Simulation summary

formula	space group	case	functional	remark	result
tetragonal Zr3GeO8	I-42m, no. 121	-	r2SCANh	-	formation energy per atom -3.30 eV atom⁻¹
Sr5Al5Si	P-6m2	-	r²SCAN	-	crystallographic density Dx 3.26 g/cm^3; energy relative to competing phases 33 meV atom⁻¹; atomization energy per atom 3.19 eV atom⁻¹; density of states at the Fermi level 0.36 per eV per atom
orthorhombic NdScTe3	Cmcm, no. 63	-	Boltzmann equation in r2SCAN+rVV10	without scattering by electrons	κph anisotropy ratio (max/min, 300 K, r2SCAN-BTE) 2.15; worst-direction phonon thermal conductivity kph at 300 K (Boltzmann transport, r2SCAN) 1.41 W/mK; average lattice thermal conductivity at 300 K (r2SCAN+rVV10) 2.07 W/mK
Sc3CuO	Cmcm	-	r²SCAN	-	elastic shear modulus 55 GPa; Young modulus 140 GPa
Ag2ZnGeTe4	I-4	temperature: 600, bands: hse06, carriers: holes, doping: 19	perturbation theory (r2SCAN)	-	high-frequency dielectric constant used as input to AMSET 11.8
spinel ZnIn2O4	-	-	HSE06	-	calculated smallest direct band-gap energy Eg,dir 2.97 eV
tetragonal Pd2Au2Al	I4/mmm, no. 139	-	r²SCAN	-	formation energy per atom -0.51 eV atom⁻¹
tetragonal Sr2CuGaO3S	P4/nmm, no. 129	-	AMSET without the carriers' screening of phonons (r2SCAN's bands fitted to HSE06's, with spin-orbit coupling)	-	POP share of the total hole scattering rate at 600 K (pure crystal) 91 %; ratio of the maximum p-type power factor along the best axis to the worst-axis power factor at the same carrier concentration (AMSET, 600 K) 1000; (S²σ)_max for hole doping along the highest-PF axis (AMSET, T = 600 K) 4.6 μW/(cm K²); electrical conductivity σ computed with AMSET for 10¹⁹ cm⁻³ hole doping at 600 K 5 S/cm; AMSET-calculated mobility at 600 K for a hole concentration of 10¹⁹ cm⁻³ 3 cm²/Vs
KCa2LaF8	I4/mmm	(112) surface	r²SCAN	-	surface formation energy 0.40 J m⁻²
monoclinic CoGeS(100)	P21/c, no. 14	without spin polarization	r²SCAN	-	surface formation energy 1.06 J m⁻²
orthorhombic TaWB	Cmcm, no. 63	-	r²SCAN	-	formation energy per atom -0.59 eV atom⁻¹
Sb3Se4	C2/m	-	r2SCAN+rVV10	-	a-axis plasma frequency 3.17 eV; plasma energy along the b direction 2.01 eV; Drude plasma frequency for E ∥ c 1.28 eV; intraband plasma frequency maximised over crystal directions 3.19 eV